DFT results

Compound	Case	Functional	Remark	Transverse orbital magnetoresistance Δρ/ρ (averaged over three axes, with field times mean free path at 100 T nm) [%]	Transverse orbital magnetoresistance Δρ/ρ (averaged over three axes, with field times mean free path at 1000 T nm) [%]	Longitudinal orbital magnetoresistance Δρ/ρ (averaged over three axes, with field times mean free path at 100 T nm) [%]	Longitudinal orbital magnetoresistance Δρ/ρ (averaged over three axes, with field times mean free path at 1000 T nm) [%]
Ti2Ni-type Mg2Pd	cell and coordinates from the r²SCAN meta-GGA	HSE06 + Boltzmann transport with a constant mean free path	not checked against measurements	11	190	5.6	52